First-principles data

PET-MAD-S 1.6 (machine-learned potential) gives the (100) facet of YRhAu<sub>2</sub> intermetallic (I-4m2) (8.3 Å film) a γ<sub>surf</sub> of 1.36 J/m².